interstitial O near the interfaces of HfO2 over SiO2 on Si(110) (1.1 Å into the amorphous HfO2 from interface 3, the second interface of SiO2 with HfO2, bonded to 3 Hf + 1 O at charge 0, bonded to 2 Hf at charge -2) was studied in TASK (remark: one site in one model; one charge is only metastable; its depth differs with its charge; the same calculation in HSE06 missed its lab check), where its transition level above valence band of Si (0/-2) equals -1.01 eV and its transition level above valence band of Si (-1/-2) equals -0.95 eV.

an oxygen vacancy with F added, close to the interface between SiO2 and Si(001) (model 3) (within non-crystalline SiO2, 5.6 Å from interface no. 1) was studied in r2SCAN (remark: one site in one model; one charge is only metastable; the same calculation in HSE06 missed its lab check), where its transition level above valence band of Si (0/-1) equals 1.20 eV.

Within TASK, the Pt_Si–H complex near the Si(001)/Si3N4 interface (at a depth of 3.9 Å in the Si from interface 1) (remark: one site in one model; not checked against measurements) is found to have a transition level above valence band of Si (+1/0) of 0.08 eV and a transition level above valence band of Si (0/-1) of 0.41 eV.

Within TASK, Sb in the Si dangling-bond site backed by two Si and one O, near the interface between HfO2 and Si(001) (depth 0.6 Å in the Si, lower (001) face against HfO2, interface 2) (remark: one site in one model; a metastable level in HSE06; the same calculation in HSE06 missed its lab check) is found to have a transition level above valence band of Si (0/-1) of 0.86 eV and a transition level above valence band of Si (-1/-2) of 0.98 eV.

Within TASK, an O vacancy near the interfaces of Hf0.5Zr0.5O2 over SiO2 on Si(001) (0.1 Å into the amorphous SiO2 from interface 2, the first interface of SiO2 with Hf0.5Zr0.5O2, at a site bonded to 1 Hf + 1 Si + 1 Zr) (remark: one site in one model; one charge is only metastable; the same calculation in HSE06 missed its lab check) is found to have a transition level above valence band of Si (+1/0) of 1.06 eV.

Within HSE06, the B_Si–H complex near the Si(001)/Si4O5N2 interface (at a depth of 1.1 Å in the Si from interface 1) (remark: one site in one model; one charge is only metastable; includes a wider rearrangement of the stack; this method missed its lab check) is found to have a transition level above valence band of Si (+2/+1) of 1.74 eV and a transition level above valence band of Si (+1/0) of -2.25 eV.